First-principles data

cubic Cu (space group Fm-3m, no. 225), cleavage through a sheet of Ga on Cu sites in the (100) plane, 3.92 Ga atoms/nm² (1 per 4 primitive surface cells), charge-neutral supercell, cleaved between atomic layers 1.79 Å apart
functional: r2SCAN+rVV10 on r2SCAN geometries
remark: the same calculation in r2SCAN missed its lab check
change in relaxed work of separation per Ga atom (bulk-to-surface segregation energy, negative if embrittling): -0.48 eV
change in relaxed work of separation ΔW_sep/W_sep,0 relative to the pure crystal: -7.4 %